## AuBi₁₅Lu₁₆O₄₈ (R3)
r²SCAN results
volume: 15.0 Å³/atom

## W7Mo (Im-3m), dilute Sn solute
GGA-PBEsol results
heat of solution of Sn: 1.40 eV
heat of solution of Sn at saturation: 1.45 eV
change of volume by one atom of Sn: 3.6 Å³

## Al₂SrTe₄ (I422)
r²SCAN results
volume: 33.9 Å³/atom

## Zr₂HfC₃ (P3̄m1), copper in an interstitial position
r²SCAN results
binding energy of one added Cu atom: -4.80 eV
volume that one added Cu atom takes up: 16.0 Å³
change of the cell's net moment with one Cu atom added: 0.00 μB

## ordered ZnSe₀.₇₅S₀.₂₅ (P4̄3m), gap: G0W0, wavelength: 589, thickness: 500
r2SCAN with independent particles and G0W0's gap, at 589 nm results
refractive index at 589 nm, if that lies below the direct gap: 2.49
birefringence at 589 nm, if that lies below the direct gap: 0.000

## K2Pb3I8 (C2/m)
G₀W₀@r2SCAN (with r2SCAN's spin-orbit coupling added) results
calculated least direct gap by G0W0 with spin-orbit coupling: 3.73 eV
calculated excess of the least direct gap over the band gap by G0W0 with spin-orbit coupling: 0.14 eV

## In₃CuP₂S₂ (P4̄m2)
r2SCAN+rVV10 results
density: 4.78 g/cm³
energy above competing phases: 15 meV/atom
cohesive energy: 3.64 eV/atom

## Al₄NiBa (Pmma)
r²SCAN results
mean energy of a set of vacancies: 1.22 eV

## Mn16TiSi15O48 (P1)
PBE0 results
density: 3.77 g/cm³
energy above competing phases: 10 meV/atom

## Ta2NiRh5 (Pbam), compare: elements
DFT-LDA results
volume in LDA: 13.58 Å³ per atom
formation energy in LDA: -0.589 eV per atom

## IrZn4 (I4/m)
GGA-PBEsol results
bulk modulus: 143 GPa

## chalcopyrite silver gallium selenide (I4̄2d)
r2SCAN+rVV10 results
density: 5.68 g/cm³
energy above competing phases: -29 meV/atom
cohesive energy: 3.40 eV/atom
expt.: density 5.84 g/cm³ (chalcopyrite, X-ray), cohesive energy 3.651 eV per atom (mass spectrometry)

## TmKBr₄ (C2/c)
r2SCAN+rVV10 results
density: 3.52 g/cm³
energy above competing phases: 52 meV/atom

## BiMg2VO6 (Cmcm)
DD-RSH-CAM with spin-orbit coupling results
calculated band gap: 5.63 eV

## MnLu₄S₇ (Cm)
r²SCAN results
shear modulus: 43 GPa
Young's modulus: 109 GPa

## Ru₅RhCa₂₄O₃₆ (P3̄)
r²SCAN results
density: 4.26 g/cm³
energy above competing phases: 14 meV/atom
cohesive energy: 5.55 eV/atom

## Na2BSO4F3 (P-1)
G0W0 with the Bethe-Salpeter equation (from r2SCAN) results
calculated optical gap by G0W0 and the Bethe-Salpeter equation: 8.58 eV
energy of the lowest direct exciton by G0W0 and the Bethe-Salpeter equation: 8.65 eV
calculated binding energy of the exciton that the optical gap counts: 1.99 eV

## Nd4RuAl (F-43m)
r2SCAN+rVV10 results
remark: 4f levels left out
calculated band gap: 0.00 eV

## hexagonal cadmium telluride (P6₃mc), hydrogen in an interstitial position
the study of a defect (r2SCAN, against HSE06's band edges) results
defect's formation energy in mid-gap, under the growth that favours it: 1.79 eV

## SrPb2(BO3)2 (P-3)
G₀W₀@r2SCAN results
calculated band gap by G0W0: 5.34 eV

## InAuO₂ (P6₃/mmc)
r²SCAN results
remark: with spin-orbit coupling
energy above competing phases: 41 meV/atom

## stannite InZn₂CuSe₄
r²SCAN results
bulk modulus: 63 GPa

## Cr3Ni7 (C2/m), (010) surface
r²SCAN results
work function: 4.52 eV

## IrMo₂B₂(221) surface (Pnnm)
GGA-PBEsol results
surface energy: 2.73 J/m2

## Mn3Zn11 (Immm)
r²SCAN results
remark: the magnetic order is undecided
largest atomic moment: 3.86 μB
magnetisation: 0.00 T
size of the spin polarisation at Fermi level: 0.00 %
lead of parallel spins over the best other order: -5 meV per magnetic atom

## LaRuSi3 (I4mm), (100) surface
r²SCAN results
surface energy: 1.35 J/m2

## WMg₃N₄ (Pmn2₁)
HSE06 with spin-orbit coupling where it matters, at 300 K results
density-of-states mass of the electrons in HSE06: 2.60 mₑ

## SnNb₂B (P6₃/mmc)
r²SCAN results
net magnetic moment: 0.00 μB/atom

## GaCsS₂-mC16 (C2/c), gap: HSE06, wavelength: 589, thickness: 500
r2SCAN with independent particles and HSE06's gap results
spread of the onset of absorption between polarisations: 0.15 eV
absorption coefficient at 589 nm: 0.00 per μm
limiting solar efficiency of a film 500 nm thick: 0.0 %
electronic permittivity by independent particles: 3.83
Abbe number: 23.2

## In₂Zn₂S₅ (R3m)
HSE results
calculated least direct gap: 0.86 eV
expt.: band gap 2.62 eV (IIIa, 300 K, direct, E perpendicular to c, reflection)

## AgTe₂ (Pa3̄)
r2SCAN+rVV10 results
shear modulus: 17 GPa
Young's modulus: 47 GPa

## Na₂GeTeO₆ (P3̄1c)
r²SCAN results
calculated band gap: 3.73 eV